Simulation summary

| formula | space group | case | method | result |
|---|---|---|---|---|
| ZrHfGeN | R3m | -1.5% uniaxial strain along [0001] | DFT (LDA) | density of states within about 0.2 eV of the Fermi level 0.443 states/eV per atom; mean Fermi velocity 5.755 10⁵ m/s |
| titanium tin telluride TiSnTe4 | P3m1 | - | r2SCAN+rVV10 | density of states within about 0.2 eV of the Fermi level 0.420 states/eV per atom |